KMgAs (space group P4/nmm) was studied in DD-r²SCANH with spin-orbit coupling, where its calculated E_gap equals 2.50 eV.
ordered Na0.125Li1.875O (space group F-43m) was studied in DFT-r2SCAN, where its calculated E_gap equals 5.66 eV.
BaHfTi3N5 (space group Cmcm) was studied in DFT-r2SCAN, where its calculated E_gap equals 0.00 eV.
Mg2Pd6B (space group P63mc) was studied in DFT-r2SCAN, where its calculated E_gap equals 0.00 eV.
NaLaTi2O6 (space group Cmmm) was studied in DFT-r2SCAN, where its calculated E_gap equals 2.60 eV.
Within r²SCAN+rVV10, RbReO4 (space group I41/a) is found to have a calculated E_gap of 4.68 eV.
Ti2Sn2WMoO14 (space group P-1) was studied in DFT-HSE06, where its calculated E_gap equals 3.05 eV.
Within DFT-HSE06, AuSb3I12Br8Cl24 (space group P-1) is found to have a calculated E_gap of 0.53 eV.
Ti2Ta2Ni11Te (space group I-4m2) was studied in DFT-r2SCAN, where its calculated E_gap equals 0.00 eV.
CaMgAsI (space group P-3m1) was studied in DFT-HSE06, where its calculated E_gap equals 2.52 eV.
Within DFT-HSE06, CuPt-ordered Ga0.5Al0.5As (space group R3m) is found to have a calculated E_gap of 1.77 eV.
Within DFT-HSE06, HfZr3TiTcSe12 (space group P1) is found to have a calculated E_gap of 0.68 eV.
Within DFT-r2SCAN, Hf26C (space group Im-3m) is found to have a calculated E_gap of 0.00 eV.
Pb3SnO6 (space group R3) was studied in DFT-r2SCAN, where its calculated E_gap equals 1.10 eV.
Sc2CoRu (space group Fm-3m) was studied in DFT-r2SCAN, where its calculated E_gap equals 0.00 eV.
Within DFT-HSE06, KIn3Te5 (space group P213) is found to have a calculated E_gap of 1.55 eV.
LaTi6N9 (space group P-31m) was studied in DFT-r2SCAN, where its calculated E_gap equals 1.13 eV.
Within DFT-HSE06, MnSc5Nb6O24 (space group P-1) is found to have a calculated E_gap of 3.10 eV.
V2Al5Ge (space group P-4m2) was studied in DFT-r2SCAN, where its calculated E_gap equals 0.00 eV.
Within HSEsol, Ba24Sb7(BO3)8Cl (space group Cm) is found to have a calculated E_gap of 0.64 eV.
Within r²SCANh, Cu16AlB15OSe31 (space group P1) is found to have a calculated E_gap of 2.33 eV.
PbGaF7 (space group Imma) was studied in DFT-HSE06, where its calculated E_gap equals 5.21 eV.
CuAlSi2N4 (space group I-4) was studied in r²SCAN+rVV10, where its calculated E_gap equals 2.55 eV.
Within DD-r²SCANH with spin-orbit coupling, BeCdSi2As4 (space group I-4) is found to have a calculated E_gap of 1.77 eV.